When HfSn3O8 (P-42m, #111) is calculated with revPBE, the electron effective mass is 0.22 m₀.